DFT results

MgHg3Zn2S6 in Cm
functional: HSE
calculated maximum bandgap in the neighbourhood of the Fermi energy: 1.703 eV
calculated energy separation between the highest filled and lowest empty states: 1.703 eV

PdZn3(100) surface in I4/mmm, 9.2 Å film
functional: GGA-PBEsol
near-Fermi-level density of states (DOS, window half-width ≈ 0.2 eV): 0.317 states/eV per atom